Calculations on Hg on Al's site in Ga2Al4O8(O2) (Pnnm) with r2SCAN, against HSE06's band edges yield an acceptor level above the VBM of 2.74 eV, a distance of the deepest charge transition level from the closer band edge of 2.74 eV, a defect emission peak energy of 1.19 eV and a classical capture barrier of 0.20 eV.